Simulation summary

diamond-cubic germanium, B-N pair (B<sub>Ge</sub>–N<sub>Ge</sub>) by DFT-HSE06 → net spin moment (charge 0) 0 μB, net spin moment (charge -1) 1 μB, net spin moment (charge -3) 1 μB, net spin moment (charge -4) 0 μB
LiGdCl<sub>4</sub>(101) slab (space group I4<sub>1</sub>/a, no. 88), top layer Cl, then Li by DFT-r2SCAN → filled surface states above valence top 0.33 eV, tensile surface stress averaged over directions 0.3 N/m